| crystal | space group | case | functional | remark | result |
|---|---|---|---|---|---|
| InGa4As4Sb | Cm | (010) surface, 8.2 Å film | DFT (PBEsol) | - | surface formation energy 0.59 J m-2 |
| indium (In) | P6₃/m | substitutional Pb (PbIn) (8-fold site), 1 in 24 | hybrid DFT (HSE06) | doubtful: the cells may differ in a second way, such as a distortion that only some of them made, so their differences needn't come from the stated change | electronic density of states near the Fermi level (within about 0.4 eV) 0.400 states/eV per atom |
| LuScO2 | R-3m | - | MACE-MPA-0 (machine-learned potential) | - | compression modulus 113 GPa |
| AgMgP(110) surface | F4̄3m | 4.3 Å film | hybrid DFT (HSE06) | - | ionisation energy 4.47 eV |
| germanium(IV) sulfide (GeS₂) | Fdd2 | (010) surface plane, 15.0 Å film | DFT (PBEsol) | - | ionisation energy 6.15 eV |
| Al₃Ga₂In₂Sb₇ | P1 | neutral In vacancy defect (VIn) (site 1 of 2), 28-atom cell | DFT (r2SCAN) | doubtful: the moment doesn't fit the electron count, so bands are partly filled on this k-mesh | net magnetic moment of the simulation cell (spin only) 0.509 Bohr magnetons; largest local magnetic moment (spin contribution) 0.192 Bohr magnetons |
| RhV(110) surface | P4/mmm | 15.3 Å film | hybrid DFT (HSE06) | - | WF 4.56 eV |
| SrYSe2F | P4/nmm | (101) surface, 7.8 Å film | r²SCAN+D3(BJ)-ATM | - | electron affinity 2.54 eV |
| VTaO₅ | Pnma | Ge-for-O substitution (Ge_O) (site 3 of 4), 1 in 20 | DFT (PBEsol) | - | calculated electronic gap between occupied and empty levels 0.000 eV |
| Zr5Ti3N8 | Cmm2 | Hf substituting for Zr (site 1 of 4), 1 in 10 | DFT (PBEsol) | - | substitution energy E_sub -0.05 eV |
| stannite-type silver zinc tin sulfide | - | - | DFT (r2SCAN) | - | mean atomic volume 22.9 Å³ per atom |
| HgSn₂Pb₃Te₆ | Pm | P-for-Te substitution (PTe) (next to 5 Pb and 1 Sn), 1 in 12 | DFT (r2SCAN) | doubtful: the cells may differ in a second way, such as a distortion that only some of them made, so their differences needn't come from the stated change | unit cell dimension a 7.943 Å; c-axis length 11.01 Å |
| In4N2PAs | P1 | - | DFT (r2SCAN) | - | electronic density of states near the Fermi level (within about 0.4 eV) 0.121 states/eV per atom |
| Ni₅Pt₂Fe | Cmmm | neutral Pt-on-Ni antisite (PtNi) (site 1 of 3), 32-atom cell, from the pure elements | DFT (r2SCAN) | doubtful: it includes the strain energy of another functional's geometry | defect formation enthalpy ΔH_f 0.18 eV |
| MoTaN | P4/nmm | - | HISS | - | electronic density of states near the Fermi level (within about 0.4 eV) 0.207 states/eV per atom |
| Y2Ni2Sn | P4/mbm | - | DFT (PBEsol) | - | calculated bandgap energy 0.00 eV |